First-principles data

Within DFT (r2SCAN), MgTa3C4 (R-3m) is found to have a heat of formation of -0.43 eV atom⁻¹.

Within r²SCAN+U, Ba<sub>2</sub>Bi<sub>2</sub>NiO<sub>6</sub> (Ccc2, No. 37) is found to have a volume of 18.3 Å^3/atom.